{"formula": "Ti at the coincidence-site interface joining Cu(001) to TiN(001)", "case": "substituting for Cu 0.8 Å from the interface plane, one solute atom per 0.83 nm², matched at 13:9 surface cells, rotated by 33.7°, TiN strained by 1.5% and 1.5%", "xc": "r2SCAN", "remark": "not checked against measurements; an idealized interface, with no sites tried inside the TiN", "energy of the segregated solute minus that of the solute on a substitutional site in bulk Cu [eV]": -1.09}
{"formula": "non-defect Zn-O bond near the interface of a-InGaZnO₄ covered by a-HfO₂", "case": "0.4 Å into the amorphous HfO2 from interface 1, total charge 0, reaction: Zn-O + H2 → Zn-H + H-O", "xc": "RPBE", "remark": "one path at one site in one model; the products have a lower arrangement; not checked against measurements", "backward barrier [eV]": 0.34}